Simulation summary

Within AM05, ZnAuTi (#99) is found to have a net magnetic moment μ of 0.0 μB per atom.